Q: What does HSE06 give for the (010) surface of In2Ga2AlP5 [Imm2] (7.9 Å film)?
A: The theoretical minimum direct band gap is 2.277 eV.

Task: estimate the PBE0@PBE result for the (001) surface plane of zinc metaphosphate (ZnP2O6) [C2/c] (thickness t = 7.1 Å).
Answer: theoretical minimum direct band gap 4.646 eV

Q: What does revTPSS give for the ordered GaP0.6As0.4 (11-20) surface [R3m] (thickness t = 5.9 Å)?
A: The theoretical minimum direct band gap is 0.515 eV.
In experiments on GaP0.6As0.4 (alloy, F-43m), the smallest direct gap is 2.16 eV (polycrystal, 1e+17 carriers per cm³, 300 K, electroreflectance).

Task: estimate the HSE06@PBE result for a two-dimensional crystal of monoclinic indium(II) selenide (layer number N = 1).
Answer: theoretical minimum direct band gap 2.673 eV
Experimentally, bulk InSe (rhombohedral, R3m) has a smallest direct gap of 1.35 eV.